Computed values

When Sr_Hf–Y_Hf in hafnia in #29 (charge 0, spin 1/2, about C1 symmetry, nucleus: Hf with 7 O at 2.06 to 2.20 Å, 2.12 Å from the atom with the most spin) is calculated with HSE (remark: a lower, rearranged state exists; the electron may be partly the host's own; the isotropic part lacks core polarization), the isotropic hyperfine coupling constant of ¹⁷⁷Hf is -21.5 MHz and the axial part (A∥ − A_iso)/2 of the ¹⁷⁷Hf hyperfine tensor is 0.61 MHz.